Fe1 Mn1 (P3̄m1, #164) by WC → calculated band gap 0.0 eV